{"compound": "amorphous Si3N4 with 4.3 NH2 and 4.3 NH per nm²", "system": "reaction Mo(CO)6 → Mo(CO)5* + CO at a full inhibitor layer of 1,2,4-triazole (bound by triazole + NH2* → C2H2N3* + NH3; 3.4 per nm²), 1.16 nm² cell, gas at 10 Pa", "method": "transition-state theory on r²SCAN+rVV10", "remark": "not checked against measurements; its edge-sharing tetrahedra may be unusually reactive; one patch of a glass that a learned potential made; the slab has a lower form; with estimated vibrations", "log₁₀ of the Arrhenius prefactor for the surface reaction starting from the adsorbed state, in s⁻¹, at 250 °C": 12.2, "decadic logarithm of the rate coefficient in s⁻¹ for reaction out of the adsorbed state at 250 °C": -4.3}
{"compound": "a-SiO2 (4.1 OH/nm²)", "system": "reaction Ru(acac)2(CO)2 → Ru(acac)2(CO)* + CO (Ru(acac)2(CO)2 = bis(acetylacetonato)dicarbonylruthenium) at a full inhibitor layer of bis(dimethylamino)dimethylsilane (bound by SiMe2(NMe2)2 + H* → SiC4H12N* + C2H7N; 2.1 per nm²), less one molecule per cell,, 1.45 nm² cell, gas at 10 Pa", "method": "transition-state theory on r²SCAN+rVV10", "remark": "not checked against measurements; an unconfirmed saddle; one patch of a glass that a learned potential made; the reference layer relaxed to a lower form; the slab has a lower form; with estimated vibrations", "log₁₀ of the Arrhenius prefactor for the surface reaction starting from the adsorbed state, in s⁻¹, at 250 °C": 11.0, "decadic logarithm of the rate coefficient in s⁻¹ for reaction out of the adsorbed state at 250 °C": -12.4}
{"compound": "bare Pt(111) slab", "system": "reaction Hf(OtBu)4 → Hf(OtBu)3* + OtBu* (Hf(OtBu)4 = tetrakis(tert-butoxo)hafnium), 1.67 nm² cell, gas at 10 Pa", "method": "transition-state theory on r²SCAN+rVV10", "remark": "this method missed its lab check on sticking probabilities; its electronic state is in doubt; the saddle may be that of another motion; with estimated vibrations", "log₁₀ of the Arrhenius prefactor for the surface reaction starting from the adsorbed state, in s⁻¹, at 250 °C": 13.9, "decadic logarithm of the rate coefficient in s⁻¹ for reaction out of the adsorbed state at 250 °C": 5.2}
{"compound": "a-Al2O3 (7.2 OH/nm²)", "system": "reaction O-H* + SiH3Cl → O-SiH2Cl* + H2, 1.11 nm² cell, gas at 10 Pa", "method": "transition-state theory on r²SCAN+rVV10", "remark": "this method missed its lab check on sticking probabilities; a higher saddle may lie on the way; includes a surface proton's move; one patch of a glass that a learned potential made; other bonds change too; the slab has a lower form; with estimated vibrations", "log₁₀ of the Arrhenius prefactor for the surface reaction starting from the adsorbed state, in s⁻¹, at 250 °C": 12.5, "decadic logarithm of the rate coefficient in s⁻¹ for reaction out of the adsorbed state at 250 °C": 3.1}
{"compound": "bare Ru(0001)", "system": "reaction HfCp(NMe2)3 → C11H22HfN3* + H* (by C-H scission; HfCp(NMe2)3 = (cyclopentadienyl)tris(dimethylamido)hafnium) at a full inhibitor layer of butylphosphonic acid (bound by BuPO3H2 → PC4H10O3* + ½ H2; 5.7 per nm²), less one molecule per cell,, 1.57 nm² cell, gas at 10 Pa", "method": "transition-state theory on r²SCAN+rVV10", "remark": "not checked against measurements; from a constrained structure, not a true saddle; the reference layer relaxed to a lower form; with estimated vibrations", "log₁₀ of the Arrhenius prefactor for the surface reaction starting from the adsorbed state, in s⁻¹, at 250 °C": 8.4, "decadic logarithm of the rate coefficient in s⁻¹ for reaction out of the adsorbed state at 250 °C": -35.9}
{"compound": "bare W(110) slab", "system": "reaction AlEt3 → AlEt2* + Et* (AlEt3 = triethylaluminium) at a full inhibitor layer of aniline (bound by aniline → C6H6N* + ½ H2; 2.0 per nm²), less one molecule per cell,, 1.48 nm² cell, gas at 10 Pa", "method": "transition-state theory on r²SCAN+rVV10", "remark": "not checked against measurements; an unconfirmed saddle; with estimated vibrations", "log₁₀ of the Arrhenius prefactor for the surface reaction starting from the adsorbed state, in s⁻¹, at 250 °C": 13.0, "decadic logarithm of the rate coefficient in s⁻¹ for reaction out of the adsorbed state at 250 °C": 11.3}
{"compound": "bare TiN(100)", "system": "reaction Ru(EtCp)(dmpd) → Ru(dmpd)* + EtCp* (Ru(EtCp)(dmpd) = (2,4-dimethylpentadienyl)(ethylcyclopentadienyl)ruthenium) at a full inhibitor layer of acetic acid (bound by AcOH → C2H3O2* + ½ H2; 5.6 per nm²), 1.78 nm² cell, gas at 10 Pa", "method": "transition-state theory on r²SCAN+rVV10", "remark": "not checked against measurements; a surface atom is drawn up, over an unknown barrier; from a constrained structure, not a true saddle; its electronic state is in doubt; with estimated vibrations", "log₁₀ of the Arrhenius prefactor for the surface reaction starting from the adsorbed state, in s⁻¹, at 250 °C": 13.9, "decadic logarithm of the rate coefficient in s⁻¹ for reaction out of the adsorbed state at 250 °C": -50.2}
{"compound": "bare Cu(111) slab", "system": "reaction HfCl4 → HfCl3* + Cl* at a full inhibitor layer of CF3COOH (bound by CF3COOH → C2O2F3* + ½ H2; 6.1 per nm²), 1.48 nm² cell, gas at 10 Pa", "method": "transition-state theory on r²SCAN+rVV10", "remark": "not checked against measurements; the inhibitors move aside, over an unknown barrier; the top may be a constrained point on the way into the layer; with estimated vibrations", "log₁₀ of the Arrhenius prefactor for the surface reaction starting from the adsorbed state, in s⁻¹, at 250 °C": 12.7, "decadic logarithm of the rate coefficient in s⁻¹ for reaction out of the adsorbed state at 250 °C": -3.4}
{"compound": "a-HfO2 (6.7 OH/nm²)", "system": "reaction O-H* + Hf(NMe2)4 → O-Hf(NMe2)3* + HNMe2 (Hf(NMe2)4 = tetrakis(dimethylamido)hafnium) at a full inhibitor layer of bis(dimethylamino)dimethylsilane (bound by SiMe2(NMe2)2 + H* → SiC4H12N* + C2H7N; 1.7 per nm²), less one molecule per cell,, 1.19 nm² cell, gas at 10 Pa", "method": "transition-state theory on r²SCAN+rVV10", "remark": "not checked against measurements; one patch of a glass that a learned potential made; other bonds change too; with estimated vibrations", "log₁₀ of the Arrhenius prefactor for the surface reaction starting from the adsorbed state, in s⁻¹, at 250 °C": 9.9, "decadic logarithm of the rate coefficient in s⁻¹ for reaction out of the adsorbed state at 250 °C": 11.8, "lg(k_rev/s⁻¹), T = 250 °C": 12.4, "log10 of the reaction probability at 250 °C": 0.0}
{"compound": "hydroxylated m-ZrO2(-111) with 4.5 bridging OH/nm²", "system": "reaction MoOF4 → MoOF3* + F*, 1.33 nm² cell, gas at 10 Pa", "method": "transition-state theory on r²SCAN+rVV10", "remark": "this method missed its lab check on sticking probabilities; includes a rearrangement of the surface; with estimated vibrations", "log₁₀ of the Arrhenius prefactor for the surface reaction starting from the adsorbed state, in s⁻¹, at 250 °C": 12.9, "decadic logarithm of the rate coefficient in s⁻¹ for reaction out of the adsorbed state at 250 °C": -0.7}
{"compound": "native copper oxide modeled as Cu2O(100) with 5.6 bridging OH nm⁻²", "system": "reaction O-H* + HfCl4 → O-HfCl3* + HCl at a full inhibitor layer of aniline (bound by aniline + OH* → C6H6N* + H2O; 4.2 per nm²), 1.43 nm² cell, gas at 10 Pa", "method": "transition-state theory on r²SCAN+rVV10", "remark": "not checked against measurements; with estimated vibrations", "log₁₀ of the Arrhenius prefactor for the surface reaction starting from the adsorbed state, in s⁻¹, at 250 °C": 12.5, "decadic logarithm of the rate coefficient in s⁻¹ for reaction out of the adsorbed state at 250 °C": -4.3}
{"compound": "bare Mo(110) slab", "system": "reaction MoO2Cl2 → MoO2Cl* + Cl* at a full inhibitor layer of acetic acid (bound by AcOH → C2H3O* + O* + ½ H2; 3.9 per nm²), less one molecule per cell,, 1.54 nm² cell, gas at 10 Pa", "method": "transition-state theory on r²SCAN+rVV10", "remark": "not checked against measurements; with estimated vibrations", "log₁₀ of the Arrhenius prefactor for the surface reaction starting from the adsorbed state, in s⁻¹, at 400 °C": 13.2, "decadic logarithm of the rate coefficient in s⁻¹ for reaction out of the adsorbed state at 400 °C": 11.7}
{"compound": "amorphous Si2N2O slab bearing NH2 (1.7 nm⁻²), OH (3.4 nm⁻²) and NH (3.4 nm⁻²)", "system": "reaction SiCl4 → SiCl3* + Cl*, 1.18 nm² cell, gas at 10 Pa", "method": "transition-state theory on r²SCAN+rVV10", "remark": "this method missed its lab check on sticking probabilities; its edge-sharing tetrahedra may be unusually reactive; one patch of a glass that a learned potential made; the slab has a lower form; with estimated vibrations", "log₁₀ of the Arrhenius prefactor for the surface reaction starting from the adsorbed state, in s⁻¹, at 250 °C": 10.6, "decadic logarithm of the rate coefficient in s⁻¹ for reaction out of the adsorbed state at 250 °C": 5.4}
{"compound": "bare Co(0001)", "system": "reaction HfCp(OMe)3 → Hf(C5H5)(OMe)2* + OMe* (HfCp(OMe)3 = (cyclopentadienyl)trimethoxohafnium), 0.84 nm² cell, gas at 10 Pa", "method": "transition-state theory on r²SCAN+rVV10", "remark": "this method missed its lab check on sticking probabilities; crowded by its periodic images", "log₁₀ of the Arrhenius prefactor for the surface reaction starting from the adsorbed state, in s⁻¹, at 250 °C": 12.2, "decadic logarithm of the rate coefficient in s⁻¹ for reaction out of the adsorbed state at 250 °C": 9.5}
{"compound": "a-TiO2 (4.1 OH/nm²)", "system": "reaction Ti(NMe2)4 → Ti(NMe2)3* + NMe2* (Ti(NMe2)4 = tetrakis(dimethylamido)titanium), 1.46 nm² cell, gas at 10 Pa", "method": "transition-state theory on r²SCAN+rVV10", "remark": "this method missed its lab check on sticking probabilities; a higher saddle may lie on the way; one patch of a glass that a learned potential made; with estimated vibrations", "log₁₀ of the Arrhenius prefactor for the surface reaction starting from the adsorbed state, in s⁻¹, at 250 °C": 13.1, "decadic logarithm of the rate coefficient in s⁻¹ for reaction out of the adsorbed state at 250 °C": 10.6}
{"compound": "bare cubic TaN(100), distorted", "system": "reaction H2 → H* + H* (with one H going to the surface's N), 1.54 nm² cell, gas at 10 Pa", "method": "transition-state theory on r²SCAN+rVV10", "remark": "this method missed its lab check on barriers; a structure isn't fully relaxed; the ideal slab's distortion is peculiar to this cell; with estimated vibrations", "log₁₀ of the Arrhenius prefactor for the surface reaction starting from the adsorbed state, in s⁻¹, at 250 °C": 12.2, "decadic logarithm of the rate coefficient in s⁻¹ for reaction out of the adsorbed state at 250 °C": 7.4}